DFT results

[DFT (PBEsol)] CeMn₃B₂ (P6/mmm): density ρ = 7.923 g/cm3, average nearest-neighbour interatomic distance = 2.238 angstrom, unit cell dimension a = 5.187 angstrom, lattice constant c = 2.938 angstrom, ⟨d_NN⟩ (Mn site, 4-fold coordination) = 2.098 angstrom
[DFT (r2SCAN)] ordered K₀.₅Li₀.₅Sn₂Cl₅ (I422), P = 1.5 GPa: unit cell dimension a = 7.697 angstrom, lattice constant c = 13.52 angstrom, density ρ = 3.631 g/cm3, average nearest-neighbour interatomic distance = 2.708 angstrom, distance from chlorine to the closest atom in its first coordination shell = 2.617 angstrom, largest Cl–ligand distance in the first coordination shell = 3.655 angstrom
[DFT (LDA)] Ca₂Li₅Al₂ (P4/mmm): enthalpy of formation = -0.02 eV/atom
[SOGGA] ZnAl₂GeO₆ (P3̄m1): theoretical electronic band gap = 0.00 eV
[DFT (PBEsol)] Ba₂Co₃Sb₂O₂ (I4/mmm): theoretical electronic band gap = 0.00 eV
[vdW-DF2] Pd₁₂In₃Sn (P4/mmm): mean density of states in a window of roughly ±0.4 eV centred on E_F = 0.710 states/eV per atom
[DFT (PBEsol)] UO3 (P212121), +5.4% shear strain between [100] and [010]: E(ε) − E(0) = 12.99 meV/atom
[DFT (r2SCAN)] Ba₂AuCuAs₂ (P6̄m2), P = 8 GPa: unit cell dimension a = 4.352 angstrom, lattice constant c = 8.657 angstrom, density ρ = 8.010 g/cm3, average nearest-neighbour interatomic distance = 2.773 angstrom, distance from barium to the closest atom in its first coordination shell = 3.295 angstrom, largest Ba–ligand distance in the first coordination shell = 3.338 angstrom
[HSE06+D3] ordered In₀.₆₂₅Ga₀.₃₇₅Te₀.₅Se₀.₅ (P3m1), -1.5% equibiaxial strain in (0001), other strain components zero: theoretical minimum direct band gap = 0.904 eV, E(ε) − E(0) = 4.691 meV/atom, ⟨σ_∥⟩ (tension positive) = -1.496 GPa
[TM] Ta₃MnFe₂ (P4/mmm): enthalpy of formation = -0.21 eV/atom
[DFT (PBEsol)] ScIn3C3 (P63/mmc), on the lattice of ScGa3C3: hole effective mass (harmonic mean over directions) = 0.268 m0
[hybrid DFT (HSE06)] CsSrCO₃F (P6̄m2), biaxial ε_∥ = -3%, (112̄0) plane: electron effective mass = 0.52 m0
[hybrid DFT (HSE06)] Rb₂CoF₆ (Fm3̄m), under uniaxial strain of -2.4% in the [001] direction: theoretical electronic band gap = 2.53 eV
[TM] MgCN2 (R-3m), -3% uniaxial strain along [0001]: volume per atom = 10.6 A^3/atom
[DFT (PBEsol)] NiCuAl (Imma), at 3 GPa: mean density of states in a window of roughly ±0.2 eV centred on E_F = 0.493 states/eV per atom
[vdW-DF3-opt1] Ga₂Al₂NP₃ (P3m1): theoretical electronic band gap = 0.17 eV
[DFT (PBEsol)] Mo2Ru (I4/mmm): mean density of states in a window of roughly ±0.2 eV centred on E_F = 1.248 states/eV per atom, Fermi velocity averaged over the Fermi surface = 4.127 10⁵ m/s
[PET-OMAD-S (machine-learned potential)] Zr₂TiSi₂ (P4/mbm): elastic tensor component C44 = 99.23 GPa, Voigt-Reuss-Hill Poisson ratio ν_VRH = 0.268, aggregate compressional wave velocity V_P = 6.367 km/s, transverse sound velocity v_t of the polycrystalline aggregate = 3.586 km/s, Debye characteristic temperature from elastic data = 459.8 K
[MACE-MPA-0 (machine-learned potential)] FePt4Ni4 (I4/mmm): elastic tensor component C44 = 123.7 GPa, Voigt-Reuss-Hill Poisson ratio ν_VRH = 0.325, aggregate compressional wave velocity V_P = 4.820 km/s, transverse sound velocity v_t of the polycrystalline aggregate = 2.453 km/s, Debye characteristic temperature from elastic data = 345.3 K
[hybrid DFT (HSE06)] RuRhCo₂Al₄ (I4/mmm), biaxial ε_∥ = +1.5%, (001) plane: mean density of states in a window of roughly ±0.2 eV centred on E_F = 0.163 states/eV per atom, E(ε) − E(0) = 7.451 meV/atom, ⟨σ_∥⟩ (tension positive) = 6.225 GPa
[DFT (PBEsol)] AgIn₆Bi (P4/mmm): enthalpy of formation = 0.03 eV/atom
[r²SCAN+D3(BJ)] KAlTe₂ (I4/mcm) (remark: doubtful: it includes the strain energy of another functional's geometry): enthalpy of formation = -0.95 eV/atom
[HSE06+D3(BJ)] ordered TiSe₁.₅Te₀.₅ (P6̄m2), under uniaxial strain of -1.2% in the [0001] direction: mean density of states in a window of roughly ±0.4 eV centred on E_F = 0.270 states/eV per atom
[vdW-DF2] K₂VCl₅Br (I4mm), same cell size and shape as Tl₂VCl₅Br: net magnetic moment μ = 0.11 Bohr magnetons per atom